HSE06 predicts that Mg4CdHgZn2Se8 (Pm) has an energy of mixing from Mg2HgZnSe4 and Mg2CdZnSe4 in the R3m structure of 0.048 meV/atom.